r²SCAN run on CaYAlSi2 in No. 62 finished: bulk resistivity at room temperature = 29.1 μΩ-cm
r²SCAN run on In3GeTe4 in No. 166 finished: bulk resistivity at room temperature = 85.7 μΩ-cm